Calculated properties

Crystal & Case & Method & Remark & Energy (enthalpy) relative to AbA BcB stacking [meV per unit cell] & Interlayer spacing between the facing atomic planes [Å] \\
\hline
a bilayer of WSSe (S-W-Se from the bottom) on WSSe (Se-W-S from the bottom) midway between AbA BcB and AbA CaC stacking & under a vertical pressure of 8 GPa, sites lettered from the bottom, anions in capitals & rev-vdW-DF2 & not checked against measurements; sensitive to the choice of valence shells & 61.43 & 2.617 \\